* BeSc2S4 [Fd-3m]: HSE computed smallest direct band-gap energy Eg,dir 1.44 eV